Within SevenNet-l3i5 (machine-learned potential), Ga3AlAsSb3 (R3m) (remark: without LO-TO splitting) is found to have a highest-frequency Γ mode without LO–TO splitting of 315 1/cm. Within GGA-PBEsol, NpAl3 (Pm-3m, #221) (uniaxially strained by +3% along [110]) (remark: not the ground state; without LO-TO splitting) is found to have a highest-frequency Γ mode without LO–TO splitting of 277 1/cm.